Crystal & System & Theory & log10(kf/s⁻¹) at 200 °C, per site at unit coverages & log10(kf/s⁻¹) at 300 °C, per site at unit coverages & log10(kf/s⁻¹) at 400 °C, per site at unit coverages & log10 of the site-normalized backward rate constant in s⁻¹ at unit coverages, 300 °C \\
\hline
reaction Ru(Me-amd)2* + O* → Ru(CH3NC(CH3)NCH2)(Me-amd)* + OH* on Ru(0001) & Me-amd: N,N'-dimethylacetamidinate & harmonic transition-state theory on RPBE//rev-vdW-DF2 & -2.7 & 0.0 & 2.0 & 2.7 \\